Simulation summary

| compound | symmetry | system | functional | remark | ΔE_sub [eV] |
|---|---|---|---|---|---|
| Ta₂W₄Mo | R-3m, rhombohedral | substitutional Mn impurity at the W site (next to 3 Mo, 4 Ta and 7 W), sublattice concentration 1/16 | r2SCAN+rVV10 | doubtful: it includes the strain energy of another functional's geometry | 0.72 |